Formula & Theory & Remark & Result \\
\hline
Cu(111) on SnO2-ended BaSnO3(001) (cubic perovskite structure) & r²SCAN+rVV10 & - & vertical distance across the interface 2.14 Å \\
Ta₂O₅(100) (C2/c) on Cu₃VS₄(110) (P-43m) & r²SCAN+rVV10 & - & ideal work of separation 0.63 J/m^2; shortest nearest-neighbor distance across the interface 1.90 Å; interfacial dipole -0.10 eV \\
amorphous SiO2/largely crystalline HfO2 with an oxide layer of 75% Zr and 25% Sc & r²SCAN with HSE06's opening & a learned potential made the glass & calculated band gap E_g of the slab 5.098 eV \\
SiGe (Ge content 50%)/Si₀.₂₅Ge₀.₆₈₇₅Sn₀.₀₆₂₅ heterostructure on a (001) Si₀.₂₅Ge₀.₇₅ substrate & HSE06 + spin-orbit coupling & - & conduction-band edge of Si₀.₂₅Ge₀.₆₈₇₅Sn₀.₀₆₂₅ above that of Si₀.₅Ge₀.₅ 0.244 eV; valence-band edge of Si₀.₅Ge₀.₅ above that of Si₀.₂₅Ge₀.₆₈₇₅Sn₀.₀₆₂₅ -0.320 eV; calculated band gap E_g of Si₀.₅Ge₀.₅ 0.826 eV; calculated band gap E_g of Si₀.₂₅Ge₀.₆₈₇₅Sn₀.₀₆₂₅ 0.749 eV \\
interface between crystalline Zn₃Ir and a-HfSiO₄ & r²SCAN with HSE06 band edges & a learned potential made the glass; doubtful & hole injection barrier 4.363 eV \\
P63/mmc Hf(0001) on Fm-3m Li3Sb(111) & r²SCAN+rVV10 & this method failed a lab check: work of separation & ideal work of separation 1.41 J/m^2 \\
Fm-3m NiO(100) on C2/c Ba2ZnO3(001) & r²SCAN+rVV10 with HSE06 band edges & - & valence-band edge of NiO above that of Ba₂ZnO₃ 0.39 eV; conduction-band edge of NiO above that of Ba₂ZnO₃ 0.55 eV \\
Rb₂TeCl₆(111) (Fm-3m)/InN(0001)A (P6₃mc) heterointerface & r²SCAN+rVV10 with HSE06 band edges & - & valence-band edge of Rb₂TeCl₆ above that of InN -1.80 eV; conduction-band edge of Rb₂TeCl₆ above that of InN 0.59 eV \\